Relaxed structures from a DFT study of interstitial H at the (011) twin boundary in monoclinic HfO2

They can include metastable forms and reference structures, such as a clean host or a free molecule. Learned potentials proposed many of the starting structures, and made any amorphous part.

A periodic cell (1 H, 108 Hf and 216 O atoms, charge -1), relaxed in r2SCAN:
325
Lattice="9.3556 -7.3571 0 5.9847 7.3571 0 -0.0218 0.1695 32.8333" pbc="T T T"
O 9.637 -6.777 0.24
O 5.395 0.581 0.24
O 10.508 0.581 0.238
O 5.942 -1.997 1.126
O 11.056 -1.997 1.127
O 6.814 5.36 1.126
O 3.023 0.908 1.443
O 8.137 0.908 1.443
O 13.251 0.909 1.443
Hf 9.012 -5.042 1.485
O 8.32 -2.935 1.466
Hf 4.769 2.315 1.485
Hf 9.883 2.315 1.485
O 4.078 4.422 1.466
O 9.191 4.422 1.466
Hf 4.32 -0.907 1.671
Hf 9.433 -0.907 1.671
Hf 14.547 -0.907 1.671
O 10.742 -4.461 2.329
O 6.5 2.896 2.329
O 11.613 2.896 2.329
O 9.547 -6.768 2.705
O 5.305 0.589 2.705
O 10.419 0.589 2.704
Hf 6.775 -2.824 2.982
Hf 11.889 -2.823 2.982
Hf 7.647 4.534 2.982
O 2.7 -0.897 3.216
O 7.814 -0.897 3.216
O 12.927 -0.897 3.216
O 7.911 -4.682 3.38
Hf 2.058 1.137 3.37
Hf 7.171 1.137 3.37
Hf 12.285 1.137 3.37
O 3.669 2.675 3.38
O 8.782 2.675 3.38
O 4.999 -1.938 3.486
O 10.112 -1.938 3.486
O 5.87 5.419 3.486
O 10.339 -5.455 4.928
O 6.097 1.902 4.928
O 11.21 1.902 4.928
O 7.409 -2.763 5.008
O 12.522 -2.763 5.008
O 8.28 4.594 5.008
Hf 3.896 -1.268 5.08
Hf 9.009 -1.269 5.08
Hf 14.123 -1.268 5.08
O 3.23 0.769 5.167
O 8.343 0.769 5.167
O 13.457 0.768 5.167
Hf 8.55 -4.628 5.441
Hf 4.308 2.729 5.44
Hf 9.421 2.729 5.44
O 4.581 -3.033 6.05
O 9.695 -3.034 6.049
O 5.638 -0.677 5.982
O 10.752 -0.677 5.981
O 5.453 4.324 6.05
O 6.509 6.68 5.982
Hf 1.661 0.896 6.684
Hf 6.775 0.896 6.684
Hf 11.888 0.896 6.684
O 6.983 -4.521 6.928
O 2.741 2.837 6.929
O 7.855 2.837 6.929
Hf 6.346 -2.475 6.952
Hf 11.461 -2.475 6.951
Hf 7.218 4.882 6.952
O 2.8 -0.993 7.05
O 7.913 -0.993 7.051
O 13.027 -0.993 7.05
O 9.254 -5.575 7.237
O 5.013 1.783 7.236
O 10.126 1.783 7.237
O 5.207 -1.83 8.517
O 10.321 -1.83 8.515
O 6.079 5.526 8.517
O 2.308 0.938 8.7
O 7.42 0.939 8.701
O 12.534 0.938 8.701
Hf 8.114 -4.932 8.823
O 7.474 -2.888 8.828
O 12.591 -2.888 8.829
Hf 3.874 2.425 8.822
Hf 8.988 2.426 8.823
O 8.35 4.471 8.829
Hf 3.448 -0.943 9.085
Hf 8.56 -0.946 9.084
Hf 13.673 -0.944 9.084
O 9.883 -4.376 9.706
O 5.639 2.986 9.708
O 10.752 2.984 9.71
O 8.826 -6.73 9.771
O 4.586 0.629 9.77
O 9.695 0.626 9.771
Hf 5.914 -2.779 10.334
Hf 11.024 -2.777 10.33
Hf 6.787 4.581 10.333
O 1.876 -0.818 10.592
O 6.989 -0.817 10.592
O 12.104 -0.821 10.587
O 7.053 -4.651 10.746
Hf 1.209 1.218 10.695
Hf 6.326 1.22 10.693
Hf 11.434 1.216 10.698
O 2.811 2.704 10.745
O 7.925 2.711 10.747
O 9.228 -1.96 10.815
O 4.125 -1.944 10.825
O 5 5.413 10.826
O 9.457 -5.478 12.271
O 5.22 1.883 12.268
O 10.326 1.889 12.268
O 6.55 -2.732 12.375
O 11.673 -2.734 12.369
Hf 3.048 -1.19 12.402
Hf 8.162 -1.187 12.4
Hf 13.275 -1.19 12.399
O 7.42 4.631 12.379
O 2.402 0.846 12.547
O 7.519 0.85 12.544
O 12.629 0.845 12.538
Hf 7.681 -4.581 12.79
Hf 3.448 2.774 12.784
Hf 8.556 2.785 12.791
O 10.046 -0.644 13.002
O 4.911 -0.64 13.064
O 5.781 6.712 13.076
O 8.842 -2.951 13.404
O 4.6 4.404 13.417
O 9.715 4.41 13.407
Hf 11 0.844 14.091
Hf 0.784 0.86 14.103
Hf 5.911 0.851 14.099
O 6.127 -4.476 14.293
O 11.257 -4.47 14.296
Hf 5.442 -2.356 14.31
Hf 10.552 -2.361 14.287
O 2.086 -0.962 14.326
O 7.2 -0.961 14.318
O 12.319 -0.961 14.312
O 7.011 2.894 14.305
Hf 6.306 4.996 14.316
O 8.508 -5.413 14.629
O 4.283 1.949 14.626
O 9.386 1.952 14.629
O 9.939 -0.615 15.431
O 4.84 -0.598 15.524
O 5.707 6.75 15.544
Hf 7.34 -4.673 16.075
O 6.643 -2.708 16.086
O 11.748 -2.691 16.076
Hf 3.161 2.735 16.062
Hf 8.273 2.72 16.082
O 7.508 4.656 16.099
O 4.043 -2.908 16.201
O 9.164 -2.909 16.223
Hf 8.102 -1.069 16.17
Hf 2.96 -1.048 16.152
Hf 13.162 -1.022 16.152
O 1.954 0.942 16.158
O 7.068 0.936 16.165
O 12.165 0.913 16.175
O 4.89 4.446 16.245
O 8.548 -5.407 17.529
O 4.299 1.938 17.54
O 9.381 1.927 17.579
Hf 5.37 -2.554 17.797
Hf 10.487 -2.562 17.798
Hf 6.219 4.824 17.807
O 6.146 -4.508 17.947
O 11.263 -4.521 17.938
O 11.997 -1.054 17.918
O 1.767 -1.02 17.901
O 6.865 -1.038 17.914
O 6.975 2.848 17.942
O 9.402 -0.74 18.073
Hf 0.798 0.875 18.06
Hf 5.933 0.872 18.054
O 4.4 -0.693 18.25
O 14.618 -0.713 18.282
Hf 10.966 0.824 18.257
O 9.686 4.34 18.9
O 8.906 -3.08 19.005
O 4.638 4.265 19.025
Hf 7.679 -4.652 19.409
Hf 3.447 2.686 19.407
Hf 8.527 2.76 19.403
O 2.348 0.798 19.618
O 7.512 0.804 19.624
O 12.706 0.836 19.628
Hf 8.082 -1.273 19.704
Hf 13.136 -1.257 19.73
Hf 2.961 -1.24 19.702
O 11.621 -2.754 19.842
O 6.52 -2.713 19.824
O 7.379 4.653 19.828
O 9.366 -5.771 19.916
H 10.734 -0.216 19.918
O 5.105 1.528 19.918
O 10.326 1.971 19.919
O 4.231 -1.687 21.238
O 5.125 5.721 21.245
O 9.299 -1.747 21.282
O 7.026 -4.675 21.432
Hf 11.399 1.157 21.43
O 2.787 2.666 21.436
O 7.887 2.698 21.432
Hf 1.204 1.221 21.51
Hf 6.332 1.216 21.506
O 1.874 -0.794 21.614
O 6.972 -0.802 21.598
O 12.132 -0.847 21.664
Hf 5.876 -2.787 21.833
Hf 10.992 -2.77 21.844
Hf 6.743 4.606 21.835
O 9.777 -4.327 22.301
O 5.517 3.043 22.256
O 10.673 3.02 22.344
O 9.724 0.659 22.507
O 8.909 -6.689 22.614
O 4.666 0.664 22.596
Hf 3.446 -0.883 23.063
Hf 8.541 -0.895 23.061
Hf 13.676 -0.878 23.076
O 12.565 -2.856 23.326
O 7.447 -2.839 23.312
O 8.329 4.519 23.305
Hf 8.092 -4.878 23.363
Hf 3.875 2.484 23.373
Hf 8.996 2.489 23.359
O 2.317 1.024 23.497
O 7.419 1.021 23.488
O 12.527 1.011 23.483
O 5.101 -1.948 23.65
O 10.215 -1.936 23.665
O 5.967 5.382 23.663
O 9.338 -5.296 24.94
O 10.194 2.018 24.938
O 5.11 2.069 24.937
O 2.782 -0.924 25.103
O 7.895 -0.923 25.108
O 13.01 -0.927 25.114
Hf 6.329 -2.383 25.201
Hf 11.446 -2.386 25.209
Hf 7.207 4.972 25.207
O 6.977 -4.419 25.293
O 2.744 2.938 25.31
O 7.86 2.944 25.298
Hf 1.642 0.989 25.511
Hf 6.764 0.986 25.509
Hf 11.874 0.979 25.504
O 5.537 -0.564 25.972
O 10.659 -0.571 25.991
O 6.409 6.791 25.973
O 4.679 -2.942 26.322
O 9.798 -2.94 26.339
O 5.563 4.419 26.346
Hf 8.562 -4.491 26.746
Hf 9.437 2.862 26.749
Hf 4.326 2.869 26.752
O 3.21 0.91 26.981
O 8.324 0.911 26.982
O 13.439 0.913 26.981
Hf 3.885 -1.103 27.068
Hf 8.999 -1.106 27.072
Hf 14.113 -1.103 27.073
O 7.422 -2.564 27.165
O 12.542 -2.562 27.172
O 8.299 4.797 27.17
O 10.184 -5.615 27.345
O 5.944 1.738 27.343
O 11.062 1.748 27.339
O 5.116 -1.406 28.666
O 10.228 -1.405 28.672
O 5.991 5.959 28.671
O 7.926 -4.524 28.765
O 3.685 2.831 28.766
O 8.798 2.831 28.762
Hf 2.125 1.388 28.863
Hf 7.239 1.388 28.863
Hf 12.353 1.39 28.861
O 2.749 -0.664 28.974
O 7.861 -0.666 28.973
O 12.976 -0.664 28.974
Hf 6.756 -2.559 29.176
Hf 11.869 -2.557 29.178
Hf 7.627 4.8 29.176
O 5.542 -4.126 29.546
O 10.657 -4.126 29.548
O 6.413 3.232 29.544
O 0.672 0.85 30.312
O 5.784 0.848 30.308
O 10.897 0.849 30.307
Hf 4.276 -0.734 30.526
Hf 9.39 -0.734 30.527
Hf 14.504 -0.733 30.528
O 8.301 -2.711 30.637
O 4.059 4.646 30.636
O 9.172 4.645 30.635
O 3.296 1.168 30.691
O 8.408 1.168 30.69
O 13.522 1.169 30.69
Hf 9.077 -4.678 30.766
Hf 4.835 2.678 30.766
Hf 9.948 2.678 30.766
O 5.907 -1.799 31.048
O 6.778 5.559 31.05
O 11.021 -1.797 31.051
O 10.466 -4.308 32.298
O 6.225 3.05 32.295
O 11.338 3.05 32.296
O 3.144 -0.815 32.426
O 8.256 -0.814 32.428
O 13.371 -0.814 32.428
O 7.85 -4.53 32.515
Hf 7.046 -2.61 32.521
Hf 12.161 -2.61 32.522
Hf 2.135 1.186 32.453
Hf 7.249 1.186 32.454
Hf 12.363 1.186 32.454
O 3.608 2.826 32.515
O 8.722 2.826 32.515
Hf 7.918 4.747 32.522

A periodic cell (108 Hf and 216 O atoms), relaxed in r2SCAN:
324
Lattice="9.3556 -7.3571 0 5.9847 7.3571 0 -0.0218 0.1695 32.8333" pbc="T T T"
O 9.638 -6.763 0.238
O 5.396 0.594 0.238
O 10.51 0.594 0.238
O 5.943 -1.987 1.124
O 11.056 -1.987 1.124
O 6.814 5.37 1.124
O 3.024 0.917 1.442
O 8.138 0.918 1.442
O 13.251 0.917 1.442
Hf 9.011 -5.032 1.486
O 8.321 -2.924 1.465
Hf 4.769 2.325 1.486
Hf 9.882 2.325 1.486
O 4.079 4.433 1.465
O 9.192 4.433 1.465
Hf 4.32 -0.898 1.669
Hf 9.433 -0.898 1.669
Hf 14.547 -0.898 1.669
O 10.743 -4.454 2.327
O 6.5 2.904 2.327
O 11.614 2.904 2.327
O 9.547 -6.761 2.704
O 5.305 0.597 2.704
O 10.418 0.597 2.704
Hf 6.775 -2.815 2.978
Hf 11.889 -2.815 2.978
Hf 7.647 4.542 2.978
O 2.701 -0.89 3.215
O 7.814 -0.89 3.215
O 12.928 -0.89 3.215
O 7.911 -4.674 3.379
Hf 2.058 1.143 3.366
Hf 7.171 1.143 3.366
Hf 12.285 1.143 3.366
O 3.669 2.683 3.379
O 8.783 2.683 3.379
O 4.999 -1.93 3.485
O 10.113 -1.93 3.485
O 5.871 5.427 3.485
O 10.34 -5.452 4.929
O 6.097 1.906 4.929
O 11.211 1.906 4.929
O 7.409 -2.757 5.008
O 12.522 -2.757 5.008
O 8.28 4.6 5.008
Hf 3.897 -1.263 5.074
Hf 9.01 -1.263 5.074
Hf 14.124 -1.263 5.074
O 3.231 0.773 5.166
O 8.344 0.773 5.166
O 13.458 0.773 5.166
Hf 8.55 -4.624 5.435
Hf 4.308 2.733 5.435
Hf 9.422 2.733 5.435
O 4.581 -3.03 6.048
O 9.695 -3.03 6.048
O 5.638 -0.674 5.984
O 10.751 -0.674 5.984
O 5.453 4.328 6.048
O 6.509 6.684 5.984
Hf 1.662 0.898 6.678
Hf 6.775 0.898 6.678
Hf 11.888 0.899 6.678
O 6.985 -4.518 6.928
Hf 6.347 -2.473 6.942
Hf 11.461 -2.473 6.942
O 2.742 2.839 6.928
O 7.856 2.839 6.928
Hf 7.218 4.884 6.942
O 2.801 -0.989 7.052
O 7.914 -0.989 7.052
O 13.028 -0.989 7.052
O 9.256 -5.572 7.237
O 5.014 1.785 7.237
O 10.127 1.785 7.237
O 5.208 -1.833 8.518
O 10.322 -1.833 8.518
O 6.08 5.524 8.518
O 2.308 0.94 8.704
O 7.421 0.94 8.704
O 12.535 0.94 8.704
Hf 8.117 -4.932 8.813
O 7.48 -2.887 8.828
O 12.593 -2.887 8.828
Hf 3.875 2.425 8.813
Hf 8.988 2.425 8.813
O 8.351 4.47 8.828
Hf 3.447 -0.947 9.078
Hf 8.561 -0.947 9.078
Hf 13.674 -0.947 9.078
O 9.883 -4.376 9.708
O 5.641 2.981 9.708
O 10.754 2.981 9.708
O 8.826 -6.732 9.772
O 4.584 0.625 9.772
O 9.697 0.626 9.772
Hf 5.914 -2.781 10.321
Hf 11.027 -2.781 10.32
Hf 6.785 4.576 10.321
O 1.878 -0.822 10.59
O 6.991 -0.822 10.59
O 12.105 -0.822 10.59
O 7.056 -4.649 10.748
Hf 1.212 1.215 10.682
Hf 6.325 1.215 10.682
Hf 11.439 1.215 10.681
O 2.813 2.709 10.748
O 7.927 2.708 10.748
O 4.125 -1.954 10.827
O 9.238 -1.954 10.827
O 4.996 5.404 10.827
O 9.465 -5.475 12.271
O 5.223 1.882 12.271
O 10.336 1.882 12.271
O 6.553 -2.732 12.377
O 11.666 -2.731 12.377
Hf 3.051 -1.191 12.39
Hf 8.164 -1.191 12.39
Hf 13.278 -1.191 12.39
O 7.424 4.626 12.377
O 2.408 0.842 12.541
O 7.521 0.842 12.542
O 12.635 0.842 12.541
Hf 7.689 -4.59 12.778
Hf 3.447 2.767 12.778
Hf 8.56 2.767 12.778
O 4.917 -0.645 13.053
O 10.031 -0.645 13.052
O 5.788 6.712 13.053
O 8.835 -2.952 13.428
O 4.593 4.405 13.428
O 9.707 4.405 13.428
Hf 0.789 0.849 14.087
Hf 5.902 0.849 14.087
Hf 11.015 0.849 14.087
O 6.144 -4.481 14.291
O 11.257 -4.482 14.291
Hf 5.453 -2.373 14.271
Hf 10.567 -2.373 14.27
O 2.085 -0.966 14.315
O 7.198 -0.966 14.315
O 12.311 -0.966 14.315
O 7.015 2.876 14.291
Hf 6.325 4.984 14.271
O 8.521 -5.419 14.632
O 4.279 1.939 14.632
O 9.393 1.939 14.632
O 4.826 -0.641 15.518
O 9.939 -0.641 15.518
O 5.697 6.715 15.518
Hf 7.394 -4.638 16.068
O 6.59 -2.718 16.075
O 11.703 -2.718 16.075
Hf 2.951 -1.077 16.138
Hf 8.064 -1.077 16.138
Hf 13.177 -1.077 16.138
Hf 3.152 2.719 16.068
Hf 8.265 2.719 16.068
O 7.461 4.639 16.075
O 1.942 0.923 16.166
O 7.055 0.923 16.166
O 12.169 0.923 16.166
O 3.971 -2.942 16.298
O 9.084 -2.942 16.299
O 4.842 4.415 16.299
O 8.534 -5.45 17.544
O 4.291 1.907 17.544
O 9.405 1.908 17.544
Hf 5.363 -2.573 17.821
Hf 10.476 -2.573 17.821
Hf 6.234 4.784 17.821
O 1.787 -1.063 17.902
O 6.9 -1.063 17.902
O 12.014 -1.063 17.902
O 6.139 -4.539 17.957
O 11.253 -4.538 17.957
O 7.011 2.819 17.957
Hf 0.808 0.839 18.06
Hf 5.921 0.839 18.06
Hf 11.035 0.839 18.06
O 4.409 -0.744 18.276
O 9.523 -0.744 18.276
O 14.637 -0.744 18.277
O 8.904 -3.126 19.054
O 4.662 4.231 19.054
O 9.775 4.231 19.054
Hf 7.687 -4.694 19.411
Hf 3.445 2.664 19.411
Hf 8.558 2.664 19.411
O 2.333 0.77 19.618
O 7.447 0.77 19.618
O 12.56 0.77 19.618
Hf 2.961 -1.282 19.724
Hf 8.074 -1.282 19.724
Hf 13.188 -1.282 19.723
O 6.518 -2.726 19.829
O 11.631 -2.726 19.829
O 7.389 4.631 19.829
O 9.317 -5.861 19.923
O 5.075 1.496 19.923
O 10.188 1.496 19.924
O 4.26 -1.624 21.25
O 9.374 -1.624 21.25
O 5.131 5.733 21.25
O 7.014 -4.693 21.424
O 2.772 2.664 21.424
O 7.885 2.664 21.424
Hf 1.199 1.209 21.511
Hf 6.313 1.209 21.511
Hf 11.426 1.209 21.511
O 1.875 -0.806 21.617
O 6.989 -0.806 21.616
O 12.102 -0.806 21.616
Hf 5.874 -2.765 21.834
Hf 10.987 -2.764 21.834
Hf 6.745 4.593 21.834
O 9.746 -4.313 22.234
O 5.504 3.044 22.234
O 10.617 3.044 22.234
O 8.916 -6.687 22.636
O 4.673 0.67 22.636
O 9.787 0.67 22.637
Hf 3.443 -0.876 23.074
Hf 8.556 -0.876 23.074
Hf 13.669 -0.877 23.074
O 7.447 -2.836 23.293
O 12.561 -2.836 23.293
O 8.319 4.521 23.293
Hf 8.114 -4.863 23.379
Hf 3.872 2.495 23.379
Hf 8.985 2.495 23.379
O 2.311 1.037 23.488
O 7.424 1.037 23.488
O 12.537 1.037 23.488
O 5.081 -1.981 23.657
O 10.194 -1.981 23.657
O 5.952 5.377 23.657
O 9.361 -5.255 24.932
O 5.119 2.102 24.932
O 10.232 2.102 24.932
O 2.775 -0.916 25.101
O 7.889 -0.916 25.101
O 13.002 -0.916 25.101
Hf 6.327 -2.373 25.209
Hf 11.441 -2.373 25.209
Hf 7.199 4.984 25.21
O 6.994 -4.4 25.295
O 2.752 2.957 25.295
O 7.865 2.957 25.295
Hf 1.643 0.998 25.515
Hf 6.757 0.998 25.515
Hf 11.87 0.998 25.515
O 5.526 -0.549 25.952
O 10.639 -0.549 25.952
O 6.397 6.808 25.953
O 4.695 -2.922 26.355
O 9.809 -2.922 26.355
O 5.567 4.435 26.355
Hf 8.568 -4.471 26.755
Hf 4.325 2.886 26.755
Hf 9.439 2.886 26.755
O 3.21 0.928 26.972
O 8.324 0.928 26.972
O 13.437 0.928 26.972
Hf 3.887 -1.088 27.078
Hf 9 -1.088 27.078
Hf 14.114 -1.088 27.078
O 7.428 -2.542 27.164
O 12.541 -2.543 27.165
O 8.299 4.815 27.164
O 10.182 -5.611 27.339
O 5.939 1.746 27.339
O 11.053 1.746 27.339
O 5.125 -1.375 28.665
O 10.238 -1.375 28.665
O 5.996 5.982 28.665
O 7.924 -4.51 28.76
O 3.681 2.847 28.76
O 8.795 2.847 28.76
Hf 2.125 1.404 28.865
Hf 7.238 1.404 28.865
Hf 12.352 1.404 28.865
O 2.753 -0.648 28.97
O 7.866 -0.648 28.97
O 12.98 -0.648 28.971
Hf 6.755 -2.542 29.178
Hf 11.868 -2.542 29.178
Hf 7.626 4.815 29.178
O 5.537 -4.109 29.534
O 10.651 -4.109 29.534
O 6.408 3.248 29.534
O 0.676 0.865 30.312
O 5.79 0.865 30.312
O 10.903 0.865 30.312
Hf 4.278 -0.718 30.528
Hf 9.392 -0.718 30.529
Hf 14.505 -0.718 30.529
O 8.302 -2.697 30.632
O 4.06 4.66 30.632
O 9.174 4.66 30.632
O 3.299 1.184 30.687
O 8.412 1.184 30.687
O 13.526 1.185 30.687
Hf 9.08 -4.663 30.768
Hf 4.838 2.694 30.768
Hf 9.951 2.694 30.768
O 5.908 -1.786 31.045
O 11.022 -1.786 31.045
O 6.78 5.571 31.045
O 10.472 -4.293 32.289
O 6.23 3.064 32.289
O 11.344 3.064 32.289
O 3.145 -0.802 32.423
O 8.258 -0.802 32.423
O 13.372 -0.802 32.423
O 7.853 -4.518 32.515
Hf 7.048 -2.598 32.521
Hf 12.161 -2.598 32.521
Hf 2.136 1.198 32.452
Hf 7.25 1.198 32.452
Hf 12.363 1.198 32.452
O 3.611 2.839 32.515
O 8.724 2.839 32.515
Hf 7.919 4.759 32.521
